{"compound": "α-cristobalite SiO2(101) with 4.9 single silanols per nm²", "system": "band of the rock of CH3 bonded to Si (mixed with the antisymmetric Si-C stretch of CH3 bonded to Si; the 2nd highest in wavenumber of 3 such; 2 modes per cell) at the reacting site before the step O-SiMe3* + InMe3 → O-InMe2* + SiMe4 (earlier: SiMe3(NMe2) binds at O-H and loses NMe2 as HNMe2), 1.6 nm² cell", "method": "DFT-PBEsol", "remark": "such values missed their lab check in r2SCAN+rVV10", "ω_harm (intensity-weighted mean) [cm^-1]": 740}